How well do first-principles methods describe cisplatin (Pt(NH3)2Cl2)?

Density: calculated: r2SCAN+rVV10 4.01 g/cm³ | lab: 3.74 g/cm³ (cis isomer); 3.738 g/cm³ (cis)
Formation energy: calculated: r2SCAN+rVV10 -0.585 eV/atom | lab: -467.4 kJ/mol, or -0.4404 eV/atom (formation enthalpy, 298 K, cis isomer)